Simulation summary

| Crystal | Space group | Case | Theory | Remark | Result |
|---|---|---|---|---|---|
| Ti3S | #63 | - | PET-MAD-S 1.6 (machine-learned potential) | - | heat of formation -0.9 eV atom⁻¹ |
| BeZnHg3Te5 | #1 | - | SevenNet-l3i5 (machine-learned potential) | - | bulk modulus 40 GPa |
| LiSnBr3 | #11 | (0 1 0) slab, 4.3 Å thick film | optB88-vdW | - | electron affinity 3.2 eV |
| MgMn2F6 | R-3 | - | HSE12 | - | calculated E_gap 5.7 eV |
| Sc2ZrN3 | #164 | (10-10) slab, 5.5 Å thick film | r2SCAN meta-GGA | - | density of states within about 0.2 eV of the Fermi energy 0.252 states/eV per atom |
| LiBaBi | P63/mmc | - | mBEEF | doubtful: it includes the strain energy of another functional's geometry | heat of formation -0.9 eV atom⁻¹ |
| NbCoCuIn | F-43m | (110) surface, 8.7 Å film | r²SCAN+rVV10 | - | work function 4.5 eV |
| Nb2Te3 | #11 | (1 1 0) slab, 9.5 Å thick film | r2SCAN meta-GGA | - | electron affinity 3.6 eV |
| PtAs | #164 | - | r2SCAN meta-GGA | - | cell parameter a 3.845 angstrom; c 6.061 angstrom |
| BaCaLa | #129 | neutral Ca-on-La antisite, 24-atom cell, μi = μi(pure element) | r2SCAN meta-GGA | - | energy of formation 0.2 eV |
| Mg24B47C | R32 | - | HSE06 hybrid DFT | - | density of states within about 0.4 eV of the Fermi energy 0.173 states/eV per atom |
| ScCu9Al2 | #12 | - | r2SCAN meta-GGA | - | cell parameter a 8.337 angstrom; lattice parameter b 4.813 angstrom; c 8.350 angstrom |
| TlCrVI6 | #149 | (11-20) slab, 3.5 Å thick film | r2SCAN meta-GGA | doubtful: it includes the strain energy of another functional's geometry | surface energy per unit area 0.2 J/m^2 |
| LaAgCu | - | (110) film, about 8 Å thick (on the ordered crystal's own axes), with Y for the outermost La | HSE06 hybrid DFT | - | work function 2.7 eV |
| UCuBi2 | #129 | (1 0 0) slab, 4.5 Å thick film | r2SCAN meta-GGA | not the ground state; doubtful: it includes the strain energy of another functional's geometry | surface energy per unit area 0.4 J/m^2 |
| Si2GeSn | Ama2 | (100) surface, 10.0 Å film, hydrogen-capped | TPSS | - | calculated min. direct gap 0.859 eV |
| PdCl2 (palladous chloride) | - | neutral missing Pd atom in a sheet, calculated in a cell of 36 atoms | r2SCAN meta-GGA | - | valence band maximum below the vacuum level 6.8 eV |
| VCo4Al5 | #123 | - | DFT (PBEsol) | - | heat of formation -0.5 eV atom⁻¹ |
| In5AlAs3Sb3 | Amm2 | - | SevenNet-l3i5 (machine-learned potential) | - | shear modulus (VRH average) 10.76 GPa; isotropic Young's modulus in the Voigt–Reuss–Hill (VRH) scheme 29.62 GPa; ν_VRH 0.377; isotropic aggregate VP 2.955 km/s; polycrystalline transverse sound velocity 1.314 km/s; Debye temperature from elastic constants 148.1 K |
| TiAu2Zn2 | #63 | (0 0 1) slab, 4.3 Å thick film | r²SCAN+SOC | - | density of states within about 0.2 eV of the Fermi energy 0.581 states/eV per atom |
| Pt5Ni | #65 | (0 1 0) slab, 5.8 Å thick film | HSE06 hybrid DFT | - | density of states within about 0.2 eV of the Fermi energy 0.443 states/eV per atom; spin polarisation of the electronic states near the Fermi level -16.94 %; max. atomic spin moment ms 1.548 μ_B |
| ordered Mo0.5W1.5S3 | #6 | - | SevenNet-l3i5 (machine-learned potential) | - | shear modulus (VRH average) 40.41 GPa; isotropic Young's modulus in the Voigt–Reuss–Hill (VRH) scheme 106.4 GPa; maximum zone-centre phonon frequency ω_max of the modelled cell 399.4 1/cm; energy relative to the composition-weighted average of Mo2S3 and W2S3 in their P21/m forms 3.505 meV/atom; ν_VRH 0.316; isotropic aggregate VP 4.224 km/s |
| Cs2HgClBr3 | #71 | - | r2SCAN meta-GGA | - | calculated min. direct gap 2.466 eV |
| ordered RbMg0.5Cd0.5F3 | #123 | neutral missing Rb atom, calculated in a cell of 40 atoms | vdW-DF-C09 | doubtful | net spin magnetic moment per cell 0.390 μ_B; max. atomic spin moment ms 0.058 μ_B |